First-principles data

Formula & Symmetry & Case & Method & Remark & Result \\
\hline
I-precovered (6.5 atoms/nm²) Si termination of tetragonal MoSi$_2$(112) with one H adatom added & - & A = 1.24 nm² & r²SCAN+rVV10//rev-vdW-DF2 & the same calculation in rev-vdW-DF2 missed its lab check on clean surfaces; the surface itself rearranges; the layer rearranges into a lower form than its reference & formation energy (against H2(g)) -0.15 eV; change in adsorption energy from the clean surface (positive if weaker) 0.48 eV \\
Si$_3$H$_8$(ads) → SiH$_3$SiH$_2$(ads) + SiH$_3$(ads) on Mo$_3$Si(110) (Si termination, O precoverage 17.0 nm⁻²) & - & A = 1.35 nm² & RPBE//rev-vdW-DF2 & the surface itself rearranges; the layer rearranges into a lower form than its reference; an adsorbed state may be short-lived; it may split as it lands; the layer has a lower arrangement that the search missed; the program warned about an electronic state; counts from the reactant's rearranged layer; the top may be too high, as its layer is in a higher form than the reactant's; the search may have missed a lower arrangement of the layer; may include a further rebuilding of the surface; no saddle, and the path may rise further; the reactant is unbound in this method, so this means little & energy of the proposed path's top above the adsorbed reactant 3.31 eV \\
pristine bixbyite-type In$_2$O$_3$(111) & - & C atom (bonded to H and 2 C; one of 5 alike) of intact adsorbed aniline, at a coverage of 0.56/nm² & r²SCAN on r²SCAN+rVV10 geometries & - & Bader charge of C (ground state) -0.01 e; Bader charge of C (with the core hole, counting its charge) -1.27 e; adsorbate's gain of Bader electrons with the core hole (which overstates the charge transfer) 0.19; range of the initial-state C 1s shifts over the like atoms (highest less lowest) 0.36 eV \\
C & Fd-3m & N on C's site next to a vacancy of C, charge 0, spin 1/2, about Cs symmetry, nucleus: N with 3 C at 1.47 to 1.48 Å, part of the defect, 2.74 Å from the atom with the most spin & HSE06 hybrid DFT & may be spin-contaminated & isotropic ¹⁴N hyperfine coupling a 6.92 MHz; axial ¹⁴N hyperfine coupling b (A∥ = a + 2b) 1.58 MHz; quadrupole coupling eQVzz/h of ¹⁴N -6.64 MHz; field-gradient asymmetry η 0.00; net spin on the atom (in its Voronoi cell) 0.023 electrons; net s spin on the atom (in its PAW sphere) 0.002 electrons \\
2H-MoSe2 (P63/mmc) with Os on 4.17% of the Mo sites (6.7×10²⁰ cm⁻³) & - & bulk layered crystal, periodic array of neutral dopants, at the undoped r2SCAN+rVV10 lattice, site symmetry mm2, no spin-orbit coupling & LAK on r²SCAN+rVV10 geometries & not checked against measurements; another form is close in energy, and other methods may prefer it; one dopant per cell can't show mixed charge states & number of free carriers per dopant in the host's bands 0.00 \\
MgSe$_4$Zn$_3$ & P$\bar{4}$3m & interstitial Al, ordered alloy & HSE06 hybrid DFT & the guest may have taken a host atom's site & distance from the Al atom to its nearest neighbour, Zn (charge +1) 2.44 Å \\
wurtzite AlN & P63mc & Zn on Al's site next to a vacancy of N, net spin 1 μB at charge +1 and 0 μB at charge 0 & DD-r²SCAN & - & transition level above valence band (+1/0) 2.05 eV; transition level below conduction band (+1/0) 4.59 eV \\
alpha-Al$_2$O$_3$ & R$\bar{3}$c & defect pair of Zr replacing Al and Ge replacing Al, charge 0, atom: O with 2 Al at 1.78 Å and 1 Zr at 2.05 Å, 2.0 Å from the defect & PBEsol ΔSCF on r²SCAN geometries & such values missed their lab check & core-level O 1s binding-energy shift (relative to the perfect crystal) -0.96 eV \\
bilayer of WSSe (Se-W-S from the bottom) on WSSe (S-W-Se from the bottom) sliding from AbA BcB to AbA CaC stacking & - & under -4% biaxial strain, stacking listed bottom to top, anions in uppercase & DFT-LDA & not checked against measurements & 2D elastic constant C11 of one layer 199.5 N/m; 2D elastic constant C12 of one layer 35.3 N/m \\
low-cristobalite SiO$_2$(101) (single-silanol coverage: 4.9 nm⁻²) & - & band of the O-H stretch of OH bonded to Si (one mode per cell) at the reacting site after the step O-H* + HfCp2Cl2 → O-Hf(C5H5)2Cl* + HCl, simulation cell of 1.6 nm² & r²SCAN+rVV10 & not checked against measurements; the product may have lower forms & infrared intensity (per cell, field normal to the surface) 6.9 km/mol \\
In_3 cluster on monolayer MoSe$_2$ & - & before reaction with the surface & DFT (PBEsol) & the same calculation in r2SCAN+rVV10 missed its lab check & energy of the heaped or upright form less the flat-lying form 0.36 eV \\
atomic Rh adsorbed on Al/Rh-terminated RhAl(110) precovered with 4.0 Al(CH3) per nm² & - & A = 1.01 nm² & rev-vdW-DF2 & this method missed its lab check on clean surfaces & formation energy (against Rh(s)) -0.52 eV; change in adsorption energy from the clean surface (positive if weaker) -1.55 eV \\
the reaction CH3CH2OH* → CH3CH2O* + H* on Ir(111) precovered with 1.9 (EtCp) per nm² & - & 1.61 nm² cell & r²SCAN+rVV10//rev-vdW-DF2 & the same calculation in rev-vdW-DF2 missed its lab check on clean surfaces' barriers; it binds differently on the clean surface; the clean surface's cell may differ in width & energy of the transition state less that on the clean surface, both relative to the gas 0.14 eV \\
HfSiO4 & I41/amd & Bi on Si's site, with the pure elements as reservoirs & HSE06 hybrid DFT & an unsure finite-size correction; not checked against measurements & formation energy with Fermi level at valence band top (charge -5) 39.39 eV \\
amorphous mixed oxide of indium, gallium and zinc in the atomic proportions 1:1:4 & - & O atom (bonded to 1 In and 3 Zn; to 2 In and 2 Zn without the defect; 3.55 Å from the defect) at interstitial H (charge -1; as a hydroxyl; nearest metals Ga at 2.4 Å, Ga at 2.6 Å, Ga at 2.6 Å, Zn at 2.7 Å and Zn at 2.8 Å) & HSE06 on r²SCAN geometries & such values missed their lab check; a learned potential made the glass; it may ionize in a larger cell; metals trap two of the electrons, and in HSE06 such forms are almost never as stable as charge +1; includes a lasting rearrangement of the glass & quadrupole coupling C_Q of ¹⁷O -2.50 MHz \\
gaseous YPhCl2 & - & name: dichloro(phenyl)yttrium & G0W0@ωB97X-D3(BJ)//ωB97X-D3(BJ) & not checked against measurements & binding energy of occupied level 7 (counted from the highest, with levels of like energy grouped) 12.3 eV; binding energy of occupied level 8 (counted from the highest, with levels of like energy grouped) 12.7 eV; binding energy of occupied level 9 (counted from the highest, with levels of like energy grouped) 13.0 eV; binding energy of occupied level 10 (counted from the highest, with levels of like energy grouped) 13.8 eV; binding energy of occupied level 11 (counted from the highest, with levels of like energy grouped) 14.9 eV; binding energy of occupied level 12 (counted from the highest, with levels of like energy grouped) 15.3 eV \\